Calculated properties

* C14H10O2N2Cl2 (space group P-1): r²SCAN+rVV10 average atomic basin volume of carbon from Bader analysis 10.1 Å3, average atomic basin volume of hydrogen from Bader analysis 5.6 Å3, average atomic basin volume of oxygen from Bader analysis 16.2 Å3, average atomic basin volume of nitrogen from Bader analysis 12.0 Å3, average atomic basin volume of chlorine from Bader analysis 29.7 Å3
* AgInBi (space group F-43m): r²SCAN+rVV10 Re(ε) at 633 nm -19, imaginary part of the dielectric constant at a wavelength of 633 nm 13
* BaCo2Ge2 (space group I4/mmm): r²SCAN with spin–orbit coupling μ_orb of Co (spins ∥ [110]) 0.073 μB, μ_orb of Co (spins ∥ [1 −1 0]) 0.069 μB
* Sc3IrAu2 (space group P4/mmm): r2SCAN mean atomic volume 18.4 A^3/atom
* Li5Nb6O18 (space group P1): r2SCAN mean atomic volume 11.0 A^3/atom
* C5H4Br2S4 (space group P2_1/c): r²SCAN+rVV10 hole effective mass mh* at 11° from [100] 3.3 m_e, m* of holes at 11° from the normal to (001) 4.8 m_e, hole effective mass along the b axis 16 m_e
* Ta7Ru6B8 (space group P6/m): r2SCAN shortest B–B bond length 1.85 Å, NN Ru–B separation 2.23 Å, NN Ta–B separation 2.36 Å
* RbLi2ScSb2 (space group P-3m1): r²SCAN+rVV10 average atomic basin volume of rubidium from Bader analysis 31.7 Å3, average atomic basin volume of lithium from Bader analysis 3.8 Å3, average atomic basin volume of scandium from Bader analysis 13.4 Å3, average atomic basin volume of antimony from Bader analysis 53.6 Å3
* MoZn5Al8 (space group I-4m2): r2SCAN imaginary part of the dielectric constant due to interband transitions at 0.5 eV 72, imaginary part of the dielectric constant due to interband transitions at 0.75 eV 48, imaginary part of the dielectric constant due to interband transitions at 1 eV 47, imaginary part of the dielectric constant due to interband transitions at 1.25 eV 50, imaginary part of the dielectric constant due to interband transitions at 1.5 eV 40, imaginary part of the dielectric constant due to interband transitions at 2 eV 39
* Na2FeTeO6 (space group R3): HSE06 calculated smallest direct gap 1.67 eV, calculated band gap with SOC 1.55 eV
* BaIrSn5 (space group P4/mmm): r2SCAN unscreened Drude plasma energy 3.53 eV, lowest bare plasma energy over all polarisations 3.33 eV, lowest plasmon excitation energy 12.83 eV, solar absorptance of an opaque sample 39 %, VLT (10 nm film) 18 %, bandwidth of hyperbolic dispersion 0.00 eV
* RbNaCaCl4 (space group Imma): r²SCAN+rVV10 average electron effective mass 0.50 m_e
* Pd8Zn2In (space group C2/m): r2SCAN Pd 4d PDOS at EF (states/eV/Pd atom) 0.31, Zn 3d PDOS at EF (states/eV/Zn atom) 0.006, In 5s PDOS at EF (states/eV/In atom) 0.075, In 5p PDOS at EF (states/eV/In atom) 0.32
* Hf4Zn2Al5 (space group P2/m): r2SCAN imaginary part of the dielectric constant due to interband transitions at 3 eV 16, imaginary part of the dielectric constant due to interband transitions at 5 eV 11
* RbTlTcBr6 (space group C2/c): r²SCAN+rVV10 shifted to the HSE06 gap n(0) 2.08, ε∞ 4.32, real part of the complex refractive index at 589 nm 2.32, zero-frequency electronic birefringence Δn(0) 0.103, refractive-index anisotropy at 589 nm 0.228, photon energy at which the direct absorption coefficient reaches 1 μm⁻¹ 2.48 eV
* V2WFe (space group P4/mmm): r2SCAN Fermi-level density of states g(EF) in the presence of SOC 0.65 per eV per atom, spin-orbit-corrected cohesive energy E_coh 5.41 eV/atom
* Cs2KYAs2 (space group Ibam): r²SCAN+rVV10 elastic constant C44 5.2 GPa, elastic constant C55 12.1 GPa, elastic constant C66 4.2 GPa
* Mg4MnTe5 (space group I-4): r²SCAN+rVV10 3d-projected electron count per Mn site in the occupied bands 5.3, occupied Mn 3d band centre relative to the VBM -2.62 eV, 5s-projected electron count per Te site in the occupied bands 1.9, occupied Te 5s band centre relative to the VBM -10.11 eV, 5p-projected electron count per Te site in the occupied bands 5.3, occupied Te 5p band centre relative to the VBM -1.64 eV
* BaIn3Bi2 (space group C2/m): r²SCAN+rVV10 barycentre of the filled part of the Bi 6s band referenced to the Fermi energy -10.75 eV, 6p-projected electron count per Bi site in the occupied bands 3.6, barycentre of the filled part of the Bi 6p band referenced to the Fermi energy -2.36 eV
* monoclinic Ag2CO3: r2SCAN average atomic basin volume of silver from Bader analysis 17.6 Å3, average atomic basin volume of carbon from Bader analysis 3.0 Å3, average atomic basin volume of oxygen from Bader analysis 12.3 Å3
* La2Ir2Al (space group Immm): r2SCAN average atomic basin volume of lanthanum from Bader analysis 21.7 Å3, average atomic basin volume of iridium from Bader analysis 28.7 Å3, average atomic basin volume of aluminum from Bader analysis 11.1 Å3
* RbLiHfSe3 (space group Cmcm): r²SCAN+rVV10 mean atomic volume 25.1 A^3/atom
* Sr2B2S5 (space group P1): r²SCAN+rVV10 E_above_hull 80 meV atom⁻¹, crystal binding energy relative to isolated atoms 4.89 eV/atom, theoretical density 2.66 g/cm3
* MgIn (space group Cm): r2SCAN In 5s PDOS at EF (states/eV/In atom) 0.13, In 5p PDOS at EF (states/eV/In atom) 0.44